formula  space group  method  E_form [eV atom⁻¹]  expt.
rhombohedral CoFe4Si5  #166  r²SCAN  -0.27  -
tetragonal CdK2I2F2  #139  vdW-DF-cx  -1.85  -
Ba2WMo3P4  P42/mcm  GGA-PBE  -0.64  -
Sr2CoTaO6  Fm-3m  r2SCAN+U  -2.87  -
cubic Cd3Zr  #221  r²SCAN  -0.14  -
tetragonal calcium tungsten oxide  #88  rev-vdW-DF2  -2.82  formation enthalpy = -387 kcal/mol (298 K)
orthorhombic Pd2Ca5Ge  #63  r²SCAN  -0.57  -
K2Pb2S3  I213  r²SCAN  -0.96  -
monoclinic Ta2Y2O7Cl2  #12  r²SCAN  -3.29  -
Ac4Rh6Pd7  Im-3m  r²SCAN  -0.47  -
orthorhombic Y2TeS2  #71  r²SCAN  -2.18  -
TiNF  P4/nmm  r2SCAN+rVV10  -2.54  -
tetragonal BiPd4  #87  r²SCAN  -0.21  -
rhombohedral AlYF6  #166  r²SCAN  -3.82  -
tetragonal Os2SmSi2  #139  r²SCAN  -0.78  -
hexagonal Mo2SrN3  #187  r2SCAN+rVV10  -0.63  -